Simulation summary

Within DFT (r2SCAN), an In dangling bond (backed by two As and one O) with added OH near the interface of Al2O3 on In-terminated InAs(001) (0.5 Å into the InAs from interface 2, the lower cation-terminated (001) face of InAs against Al2O3) (remark: one site in one model; a nearby site is lower; a lower state of another sort isn't counted; the site was built around H, so may be tight; a lower structure may be missing; the passivant also bonds to other atoms; not checked against measurements) is found to have a ΔE_rxn for passivation against O2 and H2 molecules at a mid-gap EF of InAs (negative exothermic) of -2.80 eV and a passivation reaction energy (negative if exothermic) from H2O, releasing 1/2 H2, Fermi level at mid-gap of InAs of -0.32 eV.
A Ga atom (bonded to 5 O; 3.69 Å from the defect) at an O vacancy (charge 0; the missing O was bonded to 2 In and 2 Zn; nearest metals In at 1.8 Å, In at 1.9 Å, Zn at 2.0 Å, Zn at 2.6 Å and Ga at 3.7 Å) in amorphous In-Ga-Zn oxide (In:Ga:Zn = 5:1:6) was studied in DFT (r2SCAN) (remark: not checked against measurements; a learned potential made the glass; with the core hole its sign may differ), where its initial-state chemical shift of the Ga 1s binding energy from its mean in the defect-free film equals -0.24 eV and its initial-state Ga 1s core-level binding energy shift relative to the same atom in the defect-free structure equals 0.09 eV.
Within DFT (r2SCAN), an O atom (bonded to 4 Zn at 1.95 to 2.06 Å) (the higher in coupling of 2 such) in amorphous gallium-zinc oxide (1:5 Ga:Zn) (melt-quench model no. 6, without defects) (remark: such values missed their lab check; a learned potential made the glass) is found to have a ¹⁷O QCC (C_Q) of 2.57 MHz and an electric field gradient asymmetry parameter of 0.35.
Within HSE06 on r2SCAN geometries, an In atom (bonded to 5 O; to 6 O without the defect; 2.96 Å from the defect) at an O vacancy (charge +2; the missing O was bonded to 4 In; nearest metals In at 1.8 Å, In at 2.4 Å, In at 2.9 Å, In at 3.0 Å and Zn at 3.2 Å) in amorphous indium-zinc oxide (5:1 In:Zn) (remark: such values missed their lab check, which had only other elements; a learned potential made the glass) is found to have a ¹¹⁵In quadrupolar coupling constant C_Q of 173 MHz.
A complex of a lanthanum atom occupying a hafnium lattice site and a tantalum atom occupying a hafnium lattice site in o-HfO2 [Pca2_1] (most favourable atomic arrangement for each defect charge) was studied in hybrid DFT (HSE06) (remark: not checked against measurements), where its relaxation volume for q = -1, EF at the VBM equals 12.9 Å^3 and its trace of the relaxation volume tensor for q = -1, EF at the CBM equals 11.5 Å^3.
Within r2SCAN on HSE06 geometries, a complex of a nitrogen substitutional and a silicon substitutional in diamond-cubic Ge [Fd-3m] (at the measured lattice, charge 0, spin 1/2, about Cs symmetry, nucleus: Ge with 4 Ge at 2.45 Å, 6.16 Å from the atom with the most spin) is found to have a Voronoi spin population of the atom of 0.021 electrons.
Within RPBE on r2SCAN geometries, Be substituted at the Ir position in non-crystalline Ir45Ta55 (mean across local environments, one per site) (remark: the same calculation in r2SCAN missed its lab check; a learned potential made the glass; only 2 sites gave a value; sites were chosen for an easy hop of the host's atom) is found to have a difference in vacancy-mediated diffusion activation energy from Ir self-diffusion, taken as barrier difference less vacancy binding energy of 0.35 eV.
Within DD-PBE0 on HSE06 geometries, a complex of a carbon atom occupying an oxygen lattice site and a niobium atom occupying a zirconium lattice site in m-ZrO2 (charge -2, spin 1/2, on the O site with 4 Zr at a mean 2.21 Å, about C1 symmetry, nucleus: Nb with 1 C at 2.02 Å and 6 O at 2.10 to 2.33 Å, part of the defect and with the most spin) (remark: transition-metal guests' couplings missed their lab check; the orbital term is left out, and may be large) is found to have a dipolar ⁹³Nb hyperfine coupling T (A∥ = A_iso + 2T) of -90.4 MHz.